Simulation summary

Within LC-ωPBE-D3(BJ)/SMD//B3LYP-D4, the aqueous cleavage of the Si-O bond of Si(OH)3-OAl(OH)3⁻ (a cluster model of a silicate of Al) by F⁻ (3 further explicit waters, etchant at 1 mol/L, an alternative to the lowest path found, associative path) (remark: this method missed its lab check; continuum solvation is poor at so high a charge; the metal has fewer neighbors than in many solids, so may react far more easily than its film; the metal may hold too few waters; forms with a further bridge, which can be much lower, were left out) is found to have an overall free-energy barrier ΔG‡ (25 °C, largest climb from the reactants or any earlier minimum) of 110.4 kJ/mol.
the Si-N cleavage reaction in the SiN_x wet etch by aqueous HCl (model cluster Si(NH2)3-NH2) (3 further explicit waters, etchant at 1 mol/L, its parts already together, direct path with no adduct) was studied in PBE0-D3(BJ)/SMD//B3LYP-D4 (remark: this method missed its lab check; a lower path may exist; ωB97M-V's Si-N barriers are far below those from measured etch rates), where its overall free-energy barrier ΔG‡ (25 °C, largest climb from the reactants or any earlier minimum) equals 56.4 kJ/mol and its log₁₀(k_TST/s⁻¹) per bond (25 °C, [preassociated etchant] = 1 M) equals 2.9.
Within ωB97M-V/SMD//B3LYP-D4, Si–Ge bond cleavage in Si(GeH3)F2-GeH3 (a cluster model of SiGe) by OH⁻ in aqueous solution (3 further explicit waters, etchant at 1 mol/L, associative path) (remark: this method missed its lab check; rough, as its top isn't a saddle; ωB97M-V's barriers for Ge and SiGe are far above those from measured etch rates) is found to have an overall free-energy barrier ΔG‡ (25 °C, largest climb from the reactants or any earlier minimum) of 39.2 kJ/mol and a per-bond log10 TST rate (rate in s⁻¹) for 1 M etchant at T = 25 °C of 5.9.
the aqueous cleavage of the Si-N bond of Si(NH2)2-NH in the ring Si(NH2)2NH(SiH2NH) (a cluster model of silicon nitride) by water (3 further explicit waters, in pure water, associative path) was studied in LC-ωPBE-D3(BJ)/SMD//B3LYP-D4 (remark: this method missed its lab check; ωB97M-V's Si-N barriers are far below those from measured etch rates), where its overall free-energy barrier ΔG‡ (25 °C, largest climb from the reactants or any earlier minimum) equals 69.7 kJ/mol and its log₁₀(k_TST/s⁻¹) per bond (pure H₂O, 25 °C) equals 0.6.
Si–Si bond cleavage in the silicon cluster model Si(OH)3-SiH3 by HF and H3O⁺ in aqueous solution (3 further explicit waters, etchant at 1 mol/L, its parts already together, associative path) was studied in LC-ωPBE-D3(BJ)/SMD//B3LYP-D4 (remark: this method missed its lab check), where its overall free-energy barrier ΔG‡ (25 °C, largest climb from the reactants or any earlier minimum) equals 118.8 kJ/mol and its log₁₀(k_TST/s⁻¹) per bond (25 °C, [preassociated etchant] = 1 M) equals -8.0.
Within r2SCAN-D4/SMD//B3LYP-D4, the aqueous cleavage of the Ge-H bond of GeH(SiH3)2-H (a cluster model of SiGe) by water (3 further explicit waters, in pure water, direct path with no adduct) (remark: this method missed its lab check; ωB97M-V's barriers for Ge and SiGe are far above those from measured etch rates) is found to have an overall free-energy barrier ΔG‡ (25 °C, largest climb from the reactants or any earlier minimum) of 167.7 kJ/mol and a log₁₀(k_TST/s⁻¹) per bond (pure H₂O, 25 °C) of -16.6.
Within r2SCAN-D4/SMD//B3LYP-D4, the aqueous cleavage of the B-N bond of B(OH)2-NHBH2 (a cluster model of boron nitride) by water (3 further explicit waters, in pure water, associative path) (remark: this method missed its lab check; a lower path may exist) is found to have an overall free-energy barrier ΔG‡ (25 °C, largest climb from the reactants or any earlier minimum) of 92.3 kJ/mol and a log₁₀(k_TST/s⁻¹) per bond (pure H₂O, 25 °C) of -3.4.
Si-N bond breaking in silicon nitride (modeled by the cluster Si(NH2)2F-NHSiH3) by an aqueous F⁻/NH4⁺ etchant (3 further explicit waters, etchant at 1 mol/L, its parts already together, associative path) was studied in LC-ωPBE-D3(BJ)/SMD//B3LYP-D4 (remark: this method missed its lab check; probably overstates the barrier, as another protonated group would leave first; ωB97M-V's Si-N barriers are far below those from measured etch rates), where its Gibbs energy of activation at 25 °C taken as the largest increase from the reactants or any preceding minimum on or off the reaction path equals 42.0 kJ/mol and its log₁₀(k_TST/s⁻¹) per bond (25 °C, [preassociated etchant] = 1 M) equals 5.4.
hydrolytic Si–N scission mediated by aqueous H2SO4 in a Si(NHSiH3)3-NH2 cluster representing silicon nitride (3 further explicit waters, etchant at 1 mol/L, its parts already together, associative path) was studied in ωB97M-V/SMD//B3LYP-D4 (remark: this method missed its lab check; ωB97M-V's Si-N barriers are far below those from measured etch rates), where its overall free-energy barrier ΔG‡ (25 °C, largest climb from the reactants or any earlier minimum) equals 34.7 kJ/mol and its log₁₀(k_TST/s⁻¹) per bond (25 °C, [preassociated etchant] = 1 M) equals 6.7.
the aqueous cleavage of the Si-O bond of Si(OH)2F-OSiH3 (a cluster model of SiO2) by OH⁻ (3 further explicit waters, etchant at 1 mol/L, associative path) was studied in ωB97M-V/C-PCM//B3LYP-D4 (remark: this method missed its lab check), where its overall free-energy barrier ΔG‡ (25 °C, largest climb from the reactants or any earlier minimum) equals 46.3 kJ/mol and its per-bond log10 TST rate (rate in s⁻¹) for 1 M etchant at T = 25 °C equals 4.7.
Within r2SCAN-D4/SMD//B3LYP-D4, the neutral hydrolysis of the Ge–H bond of SiGe in aqueous media (cluster model: Ge(SiH3)2(OH)–H) (3 further explicit waters, in pure water, direct path with no adduct) (remark: this method missed its lab check; ωB97M-V's barriers for Ge and SiGe are far above those from measured etch rates) is found to have an overall free-energy barrier ΔG‡ (25 °C, largest climb from the reactants or any earlier minimum) of 138.5 kJ/mol and a log₁₀(k_TST/s⁻¹) per bond (pure H₂O, 25 °C) of -11.5.
Within ωB97M-V/SMD//B3LYP-D4, the aqueous cleavage of the Si-Si bond of SiH2-SiH2 in the ring SiH2(SiH2)3 (a cluster model of amorphous silicon) by HF (3 further explicit waters, etchant at 1 mol/L, associative path) (remark: this method missed its lab check) is found to have an overall free-energy barrier ΔG‡ (25 °C, largest climb from the reactants or any earlier minimum) of 73.5 kJ/mol, a per-bond log10 TST rate (rate in s⁻¹) for 1 M etchant at T = 25 °C of -0.1 and a log_10 of the per-bond second-order Eyring rate constant (M⁻¹ s⁻¹) at 25 °C in the dilute limit of -0.1.
the aqueous cleavage of the Si-C bond of Si(OH)3-C≡CH (a cluster model of a low-k film, as made or after a plasma) by HF2⁻ (3 further explicit waters, etchant at 1 mol/L, an alternative to the lowest path found, associative path) was studied in LC-ωPBE-D3(BJ)/SMD//B3LYP-D4 (remark: this method missed its lab check), where its overall free-energy barrier ΔG‡ (25 °C, largest climb from the reactants or any earlier minimum) equals 75.0 kJ/mol.
the aqueous cleavage of the Si-O bond of Si(OH)3-OB(OH)3⁻ (a cluster model of borosilicate glass) by acid hydrolysis with H3O⁺ (3 further explicit waters, etchant at 1 mol/L, associative path) was studied in PBE0-D3(BJ)/SMD//B3LYP-D4 (remark: this method missed its lab check), where its overall free-energy barrier ΔG‡ (25 °C, largest climb from the reactants or any earlier minimum) equals 65.2 kJ/mol and its per-bond log10 TST rate (rate in s⁻¹) for 1 M etchant at T = 25 °C equals 1.4.
the aqueous cleavage of the Si-O bond of SiF2-O in the ring SiF2O(SiH2O)2 (a cluster model of strained SiO2) by water (3 further explicit waters, in pure water, associative path) was studied in r2SCAN-D4/SMD//B3LYP-D4 (remark: this method missed its lab check), where its overall free-energy barrier ΔG‡ (25 °C, largest climb from the reactants or any earlier minimum) equals 35.6 kJ/mol and its log₁₀(k_TST/s⁻¹) per bond (pure H₂O, 25 °C) equals 6.6.
Within LC-ωPBE-D3(BJ)/SMD//B3LYP-D4, Ge-H bond cleavage in Ge(SiH3)2F-H (a cluster model of SiGe) by F⁻ in aqueous solution (3 further explicit waters, etchant at 1 mol/L, associative path) (remark: this method missed its lab check; ωB97M-V's barriers for Ge and SiGe are far above those from measured etch rates) is found to have an overall free-energy barrier ΔG‡ (25 °C, largest climb from the reactants or any earlier minimum) of 155.9 kJ/mol and a per-bond log10 TST rate (rate in s⁻¹) for 1 M etchant at T = 25 °C of -14.5.
Within LC-ωPBE-D3(BJ)/SMD//B3LYP-D4, the aqueous cleavage of the As-O bond of As(OH)2-OAs(OH)2 (a cluster model of the native oxide of a III-V compound of As) by HF with H3O⁺ (3 further explicit waters, etchant at 1 mol/L, its parts already together, direct path with no adduct) (remark: this method missed its lab check) is found to have an overall free-energy barrier ΔG‡ (25 °C, largest climb from the reactants or any earlier minimum) of 58.1 kJ/mol and a log₁₀(k_TST/s⁻¹) per bond (25 °C, [preassociated etchant] = 1 M) of 2.6.
the cleavage of the Ti–O bond by HBr in water for the Ti(OH)3-OTi(OH)3 cluster model of TiO2 (3 further explicit waters, etchant at 1 mol/L, its parts already together, a path on which the metal first binds the new group) was studied in PBE0-D3(BJ)/SMD//B3LYP-D4 (remark: this method missed its lab check; the metal has fewer neighbors than in many solids, so may react far more easily than its film; the metal may hold too few waters; ωB97M-V's barriers on metals are below measured ones; forms with a further bridge, which can be much lower, were left out), where its overall free-energy barrier ΔG‡ (25 °C, largest climb from the reactants or any earlier minimum) equals 57.2 kJ/mol and its log₁₀(k_TST/s⁻¹) per bond (25 °C, [preassociated etchant] = 1 M) equals 2.8.
the cleavage of the In–P bond by HBr in water for the InCl2(H2O)-PH2 cluster model of InP (3 further explicit waters, etchant at 1 mol/L, its parts already together, a path on which the metal first binds the new group) was studied in ωB97M-V/SMD//B3LYP-D4 (remark: this method missed its lab check; the metal has fewer neighbors than in many solids, so may react far more easily than its film; the metal may hold too few waters; ωB97M-V's barriers on metals are below measured ones), where its overall free-energy barrier ΔG‡ (25 °C, largest climb from the reactants or any earlier minimum) equals 46.7 kJ/mol and its log₁₀(k_TST/s⁻¹) per bond (25 °C, [preassociated etchant] = 1 M) equals 4.6.
Within LC-ωPBE-D3(BJ)/SMD//B3LYP-D4, Si–Si bond scission by OH⁻ in water for the silicon model cluster SiH(SiH3)F–SiH3 (3 further explicit waters, etchant at 1 mol/L, associative path) (remark: this method missed its lab check; rough, as its top isn't a saddle) is found to have an overall free-energy barrier ΔG‡ (25 °C, largest climb from the reactants or any earlier minimum) of 38.3 kJ/mol and a per-bond log10 TST rate (rate in s⁻¹) for 1 M etchant at T = 25 °C of 6.1.
H3PO4-mediated Si–O bond scission in aqueous Si(OH)3-OTi(OH)3 (a molecular model of titanium silicate) (3 further explicit waters, etchant at 1 mol/L, an alternative to the lowest path found, associative path) was studied in ωB97M-V/C-PCM//B3LYP-D4 (remark: this method missed its lab check; the metal has fewer neighbors than in many solids, so may react far more easily than its film; the metal may hold too few waters; forms with a further bridge, which can be much lower, were left out), where its overall free-energy barrier ΔG‡ (25 °C, largest climb from the reactants or any earlier minimum) equals 76.0 kJ/mol.
Within ωB97M-V/C-PCM//B3LYP-D4, the hydrolytic cleavage of the P–F bond of [PH(O)2–F]⁻ by aqueous acid (H3O⁺) (3 further explicit waters, etchant at 1 mol/L, associative path) (remark: this method missed its lab check; probably too high, as the hydronium must stay beside the bond) is found to have an overall free-energy barrier ΔG‡ (25 °C, largest climb from the reactants or any earlier minimum) of 82.8 kJ/mol and a per-bond log10 TST rate (rate in s⁻¹) for 1 M etchant at T = 25 °C of -1.7.
Within LC-ωPBE-D3(BJ)/SMD//B3LYP-D4, the acidic hydrolysis of the SiC or SiCO cluster model SiF3-CH(SiH3)2 at its Si–C bond by H3O⁺ in the aqueous phase (3 further explicit waters, etchant at 1 mol/L, associative path) (remark: this method missed its lab check; probably too high, as the hydronium must stay beside the bond) is found to have an overall free-energy barrier ΔG‡ (25 °C, largest climb from the reactants or any earlier minimum) of 186.1 kJ/mol and a per-bond log10 TST rate (rate in s⁻¹) for 1 M etchant at T = 25 °C of -19.8.
Ge–Si bond cleavage in Ge(SiH3)(OH)2-SiH3 (a cluster model of SiGe) by HF2⁻ in aqueous solution (2 further explicit waters, etchant at 1 mol/L, associative path) was studied in ωB97M-V/SMD//B3LYP-D4 (remark: this method missed its lab check; ωB97M-V's barriers for Ge and SiGe are far above those from measured etch rates), where its overall free-energy barrier ΔG‡ (25 °C, largest climb from the reactants or any earlier minimum) equals 132.0 kJ/mol, its per-bond log10 TST rate (rate in s⁻¹) for 1 M etchant at T = 25 °C equals -10.3 and its log_10 of the per-bond second-order Eyring rate constant (M⁻¹ s⁻¹) at 25 °C in the dilute limit equals -10.3.